| Compound | Symmetry | Case | Theory | Remark | Result |
|---|---|---|---|---|---|
| hexagonal Ba3SrCa2O6 | P-62m, #189 | - | r2SCAN | - | harmonic mean of the directional hole effective masses 1.000 mₑ; mixing energy relative to BaSrO2 and BaCaO2 in the P-6m2 structure 2.987 meV atom⁻¹ |
| monoclinic As2OS2 | C2/m, #12 | - | r2SCAN+rVV10 | doubtful | harmonic mean of the directional hole effective masses 1.011 mₑ |
| tetragonal CuHg2AlS4 | I-4, #82 | - | TASK | - | harmonic mean of the directional hole effective masses 0.553 mₑ |
| monoclinic Ga2TeS | C2/m, #12 | 2D sheet, layer count 2 | rVV10 | - | harmonic mean of the directional hole effective masses 1.817 mₑ |
| HfZr2SnO8 | P-42m | - | TM | doubtful | harmonic mean of the directional hole effective masses 1.973 mₑ |
| trigonal CdMn2Br6 | P-31m, #162 | 2D sheet, 1 monolayer | rVV10 | doubtful | harmonic mean of the directional hole effective masses 1.047 mₑ |
| rhombohedral Pb2CdSnSe4 | R3m, #160 | - | r2SCAN | - | harmonic mean of the directional hole effective masses 0.251 mₑ |
| rhombohedral Sc6IrO12 | R-3, #148 | - | PBEsol | - | harmonic mean of the directional hole effective masses 2.456 mₑ; GH 72.47 GPa; Hill-averaged Young's modulus 190.8 GPa; elastic modulus C11 255.0 GPa; elastic modulus C12 138.4 GPa; elastic modulus C13 117.8 GPa |
| triclinic AlGaBi2V4O16 | P1, #1 | - | PBEsol | doubtful | harmonic mean of the directional hole effective masses 1.425 mₑ |
| orthorhombic CuGaO2 | Cmcm, #63 | - | r2SCAN | doubtful: two programs disagree under PBEsol | harmonic mean of the directional hole effective masses 3.580 mₑ |
| Zr2Pt2GaBi | I-42d | - | r2SCAN | - | harmonic mean of the directional hole effective masses 0.452 mₑ |
| monoclinic Cu6V2S4Te3Se | Cm, #8 | - | PBEsol | - | harmonic mean of the directional hole effective masses 0.438 mₑ; mixing energy relative to Cu3VS2Te2 and Cu3VS2Se2 in the Cmm2 structure 0.126 meV atom⁻¹ |